First-principles data

Compound  Symmetry  System  Functional  Remark  DOS near EF (about ±0.4 eV) [states/eV per atom]
Li3MgAl4  P-4m2  neutral vacant Mg site (VMg), calculated in a cell of 32 atoms  DFT (r2SCAN)  doubtful  0.232